Computed values

A Ga self-interstitial (Ga_i) in GaInO4Zn in P2/m (ordered cations, spin moment of 0 μB in the +3 charge state and 1 μB in the +2 charge state, with the +3 state in a metastable geometry) was studied in HSE06 + one-dimensional multiphonon theory (remark: the same atoms are lower as another defect; one charge is never the lowest (negative U); from an extrapolated curve; near or past the s-wave limit, so it only shows fast capture; such values missed their lab check badly, and real capture can be far faster), where its direct nonradiative multiphonon electron capture cross section at T = 300 K, initial charge state +3 equals 4.8e-12 cm², its direct nonradiative multiphonon electron capture cross section at T = 150 K, initial charge state +3 equals 7.4e-12 cm², its direct nonradiative multiphonon electron capture cross section at T = 450 K, initial charge state +3 equals 3.7e-12 cm², its nonradiative electron capture coefficient at 300 K, direct multiphonon emission, for a center initially in charge state +3 equals 0.00011 cm³/s and its local Arrhenius activation energy of the electron-capture cross-section σn at about 300 K, trap charge +3 before capture equals -0.02 eV.
Within r²SCAN, a Ge–H defect pair (Ge_Si–H_i) in β-N4Si3 (charge +1, C1 symmetry, atom: the defect's H, with 1 N as neighbours) is found to have a highest single-atom vibrational wavenumber with all other atoms frozen of 2393 cm-1, a ν̃_E (intermediate-stiffness axis, all other atoms fixed) of 1369 cm-1 and a single-atom vibrational frequency in the softest direction with all other atoms frozen of 1347 cm-1.